At the r2SCAN with HSE06 band edges level, the O_N defect in tetragonal N2SrTi (space group P4/nmm) (Wyckoff site 2c, atomic coordinates 0.25, 0.25, 0.68) (remark: further charges may be stable) shows a (+1/0) CTL above the VBM of 1.95 eV and a (+1/0) CTL below the CBM of 0.01 eV.
According to DFT (r2SCAN), a (10-10)-oriented surface of 10H-CSi (space group P3m1) (terminated by CSi (out of Si3C3), with Si3C3 beneath and, on the other side, terminated by Si2C2 (out of Si3C3), with Si4C4 beneath) has an average surface energy of 3.47 J m-2 and a mean direction-averaged surface stress (tensile positive) of -0.4 N/m. In the lab, CSi (phase not stated) shows a mean surface energy of 2.8 J/m² (ceramic).
At the PBE0 level, the La_Zr–Ti_Zr pair in monoclinic O2Zr (space group P2_1/c) (remark: the host may rearrange around La_Zr–Ti_Zr(+2); the host may rearrange around La_Zr(+1)) shows a pair binding energy (positive means attraction) for La_Zr^+1 + Ti_Zr^+1 -> (La_Zr–Ti_Zr)^+2 of 0.48 eV.
According to r2SCAN+rVV10, monoclinic S3Th (space group P2_1/m) has a dNN(S–S) of 2.09 angstrom and a closest Th–S contact distance of 2.83 angstrom.